Sc3InN4 (Cmmm), neutral Sc vacancy (site 2 of 3), 32-atom cell, from the pure elements
functional: PBEsol
remark: doubtful
formation energy: 9.35 eV